Simulation summary

crystal  system  functional  remark  result
methylated amorphous SiO2 (a model of SiOCH), with 2.8 Si-CH3 and 1.4 OH per nm²  reaction O-H* + Ru(PhEt)(Et-chd) → O-Ru(PhEt)(Et-chd·H)* (Ru(PhEt)(Et-chd) = (1-ethyl-1,4-cyclohexadiene)(ethylbenzene)ruthenium) at a full inhibitor layer of bis(dimethylamino)dimethylsilane (bound by SiMe2(NMe2)2 + H* → SiC4H12N* + C2H7N; 0.7 per nm²), 1.45 nm² cell, gas at 10 Pa  transition-state theory on optB88-vdW//r2SCAN+rVV10  not checked against measurements; one patch of a glass that a learned potential made; the product can fall back, so it assumes a further step that takes 1 s; the slab may have a lower form; with estimated vibrations  log10 of the net turnover frequency in s⁻¹ at 150 °C, neglecting competing reactions -12.7; log10 of the net turnover frequency in s⁻¹ at 250 °C, neglecting competing reactions -12.9; log10 of the net turnover frequency in s⁻¹ at 350 °C, neglecting competing reactions -13.4
NH₂/NH-terminated amorphous Si₃N₄ (4.3 NH₂/nm², 4.3 NH/nm²)  reaction N-[C2H6ClSi]* + Ru(EtCp)2 → N-Ru(EtCp)* + [C2H6ClSi]EtCp (Ru(EtCp)2 = bis(ethylcyclopentadienyl)ruthenium) at a full inhibitor layer of dichlorodimethylsilane (bound by SiMe2Cl2 + H* → SiC2H6Cl* + HCl; 2.6 per nm²), less one molecule per cell,, supercell area 1.16 nm², p_gas = 10 Pa  transition-state theory on r2SCAN+rVV10  not checked against measurements; from a constrained structure, not a true saddle; its edge-sharing tetrahedra may be unusually reactive; one patch of a glass that a learned potential made; the final products' energy is unknown; the slab has a lower form; with estimated vibrations  log10 of the net turnover frequency in s⁻¹ at 150 °C, neglecting competing reactions -62.3; log10 of the net turnover frequency in s⁻¹ at 250 °C, neglecting competing reactions -50.7; log10 of the net turnover frequency in s⁻¹ at 350 °C, neglecting competing reactions -42.8
bare W(110) surface  reaction MoCl5 → MoCl4* + Cl* at a full inhibitor layer of butyl(dimethylamino)dimethylsilane (bound by SiMe2(nBu)(NMe2) → SiC8H20N* + ½ H2; 2.0 per nm²), less one molecule per cell,, supercell area 1.48 nm², p_gas = 10 Pa  transition-state theory on r2SCAN+rVV10  not checked against measurements; from a constrained structure, not a true saddle; other bonds change too; the product can fall back, so it assumes a further step that takes 1 s; with estimated vibrations  log10 of the net turnover frequency in s⁻¹ at 250 °C, neglecting competing reactions 3.1; log10 of the net turnover frequency in s⁻¹ at 400 °C, neglecting competing reactions 2.6; log10 of the net turnover frequency in s⁻¹ at 550 °C, neglecting competing reactions 2.4